Simulation summary

At the DFT (r2SCAN) level, In2O3 in Ia-3 (bixbyite (Ia-3), pulled along [111], other stress components allowed to relax) shows a bond distance r_In–O (bond with the largest elongation, ε_tensile = 0%) of 2.228 Å, a bond distance r_In–O (bond with the largest elongation, ε_tensile = 1%) of 2.247 Å, a bond distance r_In–O (bond with the largest elongation, ε_tensile = 2.5%) of 2.276 Å, a bond distance r_In–O (bond with the largest elongation, ε_tensile = 5%) of 2.335 Å, a bond distance r_In–O (bond with the largest elongation, ε_tensile = 7.5%) of 2.410 Å and a bond distance r_In–O (bond with the largest elongation, ε_tensile = 10%) of 2.507 Å.